Calculations on interstitial H in FeSe2 (space group Pa-3) with HSE06 yield a (+/0) thermodynamic transition level above the valence band edge of 1.57 eV and a (+/0) thermodynamic transition level below the conduction band edge of 0.01 eV.
With r2SCAN with HSE06 band edges, we obtain for the C$_{\mathrm{N}}$ defect in Mg$_3$WN$_4$ (space group No. 31) (Wyckoff 4b, (x, y, z) = (0.23, 0.68, 0.6)) a (0/−) thermodynamic transition level above the valence band edge of 1.81 eV and a (0/−) thermodynamic transition level below the conduction band edge of 3.01 eV.
With PBE0, we obtain for the C$_{\mathrm{O}}$ defect in tetragonal rutile tin dioxide (remark: C_O(+6) may not be converged; C_O(+4) may not be converged; the host may rearrange around C_O(+4); the host may rearrange around C_O(+6)) a (6+/4+) thermodynamic transition level above the valence band edge of 1.52 eV.
Calculations on Si on Ge's site in BaGeSiS4 (space group P21/m) with r2SCAN+rVV10 with HSE06 band edges (remark: further charges may be stable) yield a (2+/0) thermodynamic transition level above the valence band edge of 1.05 eV and a (2+/0) thermodynamic transition level below the conduction band edge of 2.35 eV.
With DD-RSH-CAM, we obtain for the Sb$_{\mathrm{W}}$ defect in WSb$_2$O$_6$ (space group No. 2) (2i position, fractional coordinates 0.27, 0.77, -0.0) (remark: further charges may be stable) a (0/−) thermodynamic transition level above the valence band edge of 0.78 eV and a (0/−) thermodynamic transition level below the conduction band edge of 2.19 eV.
Calculations on Al on Sn's site in RbSn2(PO4)3 (space group R-3) (site 6c at 0 0 0.15) with HSE06 (remark: further charges may be stable) yield a (0/−) thermodynamic transition level above the valence band edge of 1.07 eV and a (0/−) thermodynamic transition level below the conduction band edge of 4.63 eV.
Calculations on the S$_{\mathrm{i}}$ defect in ordered BaSe$_{0.5}$S$_{0.5}$ (space group No. 166) with HSE06 (remark: further charges may be stable) yield a (2+/0) thermodynamic transition level above the valence band edge of 0.27 eV, a (2+/0) thermodynamic transition level below the conduction band edge of 2.63 eV, a (0/2−) thermodynamic transition level above the valence band edge of 2.62 eV and a (0/2−) thermodynamic transition level below the conduction band edge of 0.28 eV.
Calculations on the Si$_{\mathrm{Ga}}$ defect in ordered Ga$_{0.875}$Al$_{0.125}$Sb (space group No. 216) (site 4a: 0 0 0) with HSE06 yield a (+/0) thermodynamic transition level above the valence band edge of 0.93 eV and a (+/0) thermodynamic transition level below the conduction band edge of 0.00 eV.
Calculations on Cu vacancy in wurtzite-stannite Cu2CdGeS4 (space group Pmn21) with r2SCAN with HSE06 band edges yield a (0/−) thermodynamic transition level above the valence band edge of 0.09 eV and a (0/−) thermodynamic transition level below the conduction band edge of 1.59 eV.
Calculations on the Mg$_{\mathrm{Ga}}$ defect in Ag$_2$GaBO$_4$ (space group No. 82) with HSE06 (remark: further charges may be stable) yield a (0/−) thermodynamic transition level above the valence band edge of 0.74 eV and a (0/−) thermodynamic transition level below the conduction band edge of 1.34 eV.
With r2SCAN, we obtain for Al on Si's site next to Ge on Si's site in β-Si3N4 (space group P63/m) (remark: Al_Si–Ge_Si(-3) has rearranged away from the named sites; some electrons of Al_Si–Ge_Si(-3) may be the host's own) a (−/3−) thermodynamic transition level above the valence band edge of 4.34 eV.
Calculations on the Al$_{\mathrm{Be}}$ defect in HgBeSe$_2$ (space group No. 33) with r2SCAN with HSE06 band edges yield a (+/0) thermodynamic transition level above the valence band edge of 1.91 eV and a (+/0) thermodynamic transition level below the conduction band edge of 0.01 eV.